DFT results

r2SCAN+D3(BJ)-ATM+SOC run on Hf5C4O (space group R-3m) finished: calculated bandgap energy = 0.0 eV